At the TASK level, defect complex of an oxygen vacancy and an added hydrogen atom near the a-La₂O₃/a-SiO₂ heterointerface (depth in a-La₂O₃ = 6.1 Å, relative to interface 1) (remark: one site in one model; the passivant doesn't stay bonded at the defect; includes a wider rearrangement of the stack; its depth differs with its charge; the same calculation in HSE06 missed its lab check) shows a transition level above valence band of amorphous La2O3 (+3/+1) of 2.25 eV. At the HISS level, an O vacancy with added 2 H near the interface of amorphous La2O3 on amorphous HfO2 (0.5 Å into the amorphous HfO2 from interface 1) (remark: one site in one model; the passivant doesn't stay bonded at the defect; includes a wider rearrangement of the stack; its depth differs with its charge; the same calculation in HSE06 missed its lab check) shows a transition level above valence band of amorphous La2O3 (+4/+2) of 2.77 eV.